Simulation summary

r²SCAN+rVV10 predicts that Li on the Si site in D88 Zr5Si3 (1 in every 12 substituted) (remark: doubtful: it includes the strain energy of another functional's geometry) has a substitution energy E_sub of 3.62 eV.

LDA predicts that the (100) surface of rammelsbergite (NiAs2) (space group Pnnm) (11.8 Å film) (remark: doubtful: it includes the strain energy of another functional's geometry) has a specific surface energy of 1.59 J/m2.

PBEsol predicts that Al on the Zn site (site 1 of 2) in tetragonal MgTiRh4Zn2 (space group P4/mmm, #123) (1 in every 8 substituted) has a substitution energy E_sub of -1.71 eV.

PBEsol gives a neutral Sc vacancy (site 2 of 2) in rhombohedral LiSc2BiO6 (space group R3, #146) (40-site supercell) a total magnetization of the cell of 3 μB and a largest local magnetic moment (spin contribution) of 0.544 μB.

BEEF-vdW gives a neutral Ga self-interstitial in orthorhombic MgZn6Ga2 (space group Immm, #71) (27-site supercell) a D(E) averaged from about 0.4 eV below to about 0.4 eV above E_F of 0.297 states/eV per atom.

PBEsol predicts that TlSe-type InGaSe2 has a D(E) averaged from about 0.4 eV below to about 0.4 eV above E_F of 0.127 states/eV per atom.

HSE06 gives P on the O site in orthorhombic Zr4C3O (space group Cmmm, #65) (1 in every 4 substituted) a D(E) averaged from about 0.4 eV below to about 0.4 eV above E_F of 0.200 states/eV per atom.

vdW-DF2 gives a (100) slab of orthorhombic SrPtAuAl5 (space group Imm2, #44) (d_slab = 6.2 Å) (remark: doubtful: it includes the strain energy of another functional's geometry) a specific surface energy of 0.87 J/m2.

HSE06 predicts that monoclinic La5PbSiO12 (space group C2, #5) has an average volume per atom of 15.3 Å3/atom.

HSE06 gives a neutral O vacancy (2-fold site) in NaBiHf2O6 (space group R3) (40-atom cell, from the pure elements) a formation energy of 5.12 eV.

r²SCAN gives monoclinic Hg4Mg6S2TeSe7 (space group Pm, #6) an enthalpy of mixing ΔH_mix from the R3m end members Hg2Mg3SSe4 and Hg2Mg3STe4 of -15.68 meV per atom.

vdW-DF2 predicts that a neutral La vacancy in antiperovskite La3InO (40-site supercell) has a D(E) averaged from about 0.4 eV below to about 0.4 eV above E_F of 0.752 states/eV per atom.

MACE-MPA-0 (machine-learned potential) predicts that cubic MgCu3O4 (space group Pm-3m, #221) has a formation energy of -1.14 eV/atom.

LDA predicts that the (100) surface of HgZn4Te5 (space group Imm2) (4.3 Å film) has an E_vac − E_CBM of 3.16 eV.

r²SCAN gives Br on the Se site (site 1 of 3) in rhombohedral La8As3Se5 (space group R-3m, #166) (1 in every 10 substituted) a substitution energy E_sub of 1.26 eV.

EV93 predicts that the (11-20) surface of Sr2AsI (space group R-3m) (4.6 Å film) has an E_vac − E_CBM of 2.06 eV.

r²SCAN gives tetragonal Sc5Ru4Ga (space group P4/mmm, #123) a D(E) averaged from about 0.4 eV below to about 0.4 eV above E_F of 0.650 states/eV per atom.

PBEsol predicts that Y on the Ba site in rhombohedral BaPtGa2 (space group R-3m, #166) (1 in every 8 substituted) has a substitution energy E_sub of 0.14 eV.

PBEsol gives a neutral Sb antisite on the P site in trigonal Ga6PAs2Sb3 (space group P3m1, #156) (48-atom cell, μ_i = μ_i(pure element)) a formation energy of 0.33 eV.

r²SCAN predicts that a neutral La antisite on the Ca site in trigonal CaLa2Te3 (space group P-3m1, #164) (24-site supercell) has a D(E) averaged from about 0.4 eV below to about 0.4 eV above E_F of 0.553 states/eV per atom.

r²SCAN+D3(BJ) predicts that monoclinic SrAg2RhF8 (space group P2/m, #10) has a D(E) averaged from about 0.4 eV below to about 0.4 eV above E_F of 0.408 states/eV per atom, a spin polarization near the Fermi level of -50.31 % and a largest local magnetic moment (spin contribution) of 0.280 μB.

HSEsol predicts that a (10-10) slab of rhombohedral BaCaF2 (space group R-3m, #166) (d_slab = 6.3 Å) has an E_vac − E_F of 2.43 eV.

r²SCAN gives a (110) slab of tetragonal Ta5Ru3 (space group P4/mmm, #123) (d_slab = 4.5 Å) a mean nearest-neighbor separation of 2.545 angstrom, a film thickness t from the outermost nuclear positions of 2.164 angstrom and a minimum atomic pair distance r_min of 2.529 angstrom.

LDA gives a (10-10) slab of hexagonal Mg3RhAl3Si2 (space group P-62m, #189) (d_slab = 17.4 Å) (remark: doubtful: it includes the strain energy of another functional's geometry) a specific surface energy of 1.11 J/m2.

LDA gives monoclinic NbMo4SSe9 (space group Cm, #8) a D(E) averaged from about 0.4 eV below to about 0.4 eV above E_F of 0.358 states/eV per atom.

LDA gives the (10-10) surface of MgCd2Se3 (space group P-3m1) (10.3 Å film) an E_vac − E_CBM of 4.88 eV.

MACE-MPA-0 (machine-learned potential) gives Ti4NbRu5 (space group P4/mmm) a single-crystal elastic constant C44 of 66.94 GPa, a Voigt-Reuss-Hill Poisson ratio ν_VRH of 0.341, a longitudinal acoustic velocity (polycrystalline average) of 6.081 km s⁻¹, a S-wave velocity of the polycrystalline material of 2.986 km s⁻¹ and an elastic Debye temperature θ_D of 406.1 K.

SevenNet-0 (machine-learned potential) predicts that HfFeGe (space group I4/mmm) has a polycrystalline shear modulus in the Voigt-Reuss-Hill approximation of 44.10 GPa, a Hill Young's modulus E_H of 121.0 GPa, a single-crystal elastic constant C11 of 189.2 GPa, a single-crystal elastic constant C12 of 156.1 GPa, a single-crystal elastic constant C13 of 124.8 GPa and a single-crystal elastic constant C33 of 230.2 GPa.

PBEsol gives In substituting for Sr in BaSr2AlO4F (space group I4/mcm) (1 in 8) a total magnetization of the cell of 1 μB and a largest local magnetic moment (spin contribution) of 0.223 μB.

PBEsol gives a (010) slab of monoclinic ZrVS4 (space group Pc, #7) (d_slab = 18.1 Å) a specific surface energy of 0.94 J/m2.

LDA gives Rb on the Cs site in tetragonal Cs2HgF4 (space group I4/mmm, #139) (x_Rb = 25%) a calculated width of the largest electronic gap close to E_F of 1.954 eV and a calculated HOMO-LUMO energy gap ΔE_HL of 1.954 eV.

PET-OMat-S (machine-learned potential) gives VMo4GeSi2 (space group I4/mcm) a lowest optical-branch frequency at the BZ center (negative for an imaginary mode) of 119.2 cm^-1.